## gas-phase reaction MgCl(NEt2) → MgCl + NEt2
PBE0-D3(BJ) results
Mg-N distance to the leaving ligand in the reactant: 1.894 Å
total Wiberg-Mayer bond order to the leaving ligand: 0.40
relaxed force constant of the bond that breaks: 267 N/m
Bader charge on the leaving ligand in the reactant: -0.82 e
electronic dissociation energy to unrelaxed fragments: 284 kJ/mol

## gas-phase reaction Mg(triaz)2 → Mg(triaz) + triaz, triaz: 1,3-diisopropyltriazenido
PBE0-D3(BJ) results
Mg-N distance to the leaving ligand in the reactant: 2.059 Å
total Wiberg-Mayer bond order to the leaving ligand: 0.42
Bader charge on the leaving ligand in the reactant: -0.85 e
electronic dissociation energy to unrelaxed fragments: 441 kJ/mol

## gas-phase reaction Mg(acac)2(NCMe) → Mg(acac)2 + MeCN, NCMe: acetonitrile, acac: acetylacetonato
PBE0-D3(BJ) results
Mg-N distance to the leaving ligand in the reactant: 2.198 Å
total Wiberg-Mayer bond order to the leaving ligand: 0.13
relaxed force constant of the bond that breaks: 54 N/m
Bader charge on the leaving ligand in the reactant: 0.02 e
electronic dissociation energy to unrelaxed fragments: 70 kJ/mol

## gas-phase reaction Mg(acac)2(NHMe2) → Mg(acac)2 + HNMe2, acac: acetylacetonato
PBE0-D3(BJ) results
Mg-N distance to the leaving ligand in the reactant: 2.186 Å
total Wiberg-Mayer bond order to the leaving ligand: 0.12
relaxed force constant of the bond that breaks: 74 N/m
Bader charge on the leaving ligand in the reactant: 0.03 e
electronic dissociation energy to unrelaxed fragments: 114 kJ/mol

## the gas-phase reaction MgCp2(NH3) → MgCp2 + NH3
PBE0-D3(BJ) results
Mg-N distance to the leaving ligand in the reactant: 2.183 Å
total Wiberg-Mayer bond order to the leaving ligand: 0.20
relaxed force constant of the bond that breaks: 63 N/m
Bader charge on the leaving ligand in the reactant: 0.00 e
electronic dissociation energy to unrelaxed fragments: 95 kJ/mol

## gas-phase reaction MgCl(NHMe) → MgCl + NHMe
PBE0-D3(BJ) results
Mg-N distance to the leaving ligand in the reactant: 1.878 Å
total Wiberg-Mayer bond order to the leaving ligand: 0.42
relaxed force constant of the bond that breaks: 284 N/m
Bader charge on the leaving ligand in the reactant: -0.83 e
electronic dissociation energy to unrelaxed fragments: 295 kJ/mol

## gas-phase reaction Mg(NEtMe)2 → Mg(NEtMe) + NEtMe
PBE0-D3(BJ) results
Mg-N distance to the leaving ligand in the reactant: 1.905 Å
total Wiberg-Mayer bond order to the leaving ligand: 0.38
relaxed force constant of the bond that breaks: 253 N/m
Bader charge on the leaving ligand in the reactant: -0.84 e
electronic dissociation energy to unrelaxed fragments: 285 kJ/mol

## the gas-phase reaction MgCl(NMe2) → MgCl + NMe2
PBE0-D3(BJ) results
Mg-N distance to the leaving ligand in the reactant: 1.882 Å
total Wiberg-Mayer bond order to the leaving ligand: 0.39
relaxed force constant of the bond that breaks: 280 N/m
Bader charge on the leaving ligand in the reactant: -0.83 e
electronic dissociation energy to unrelaxed fragments: 265 kJ/mol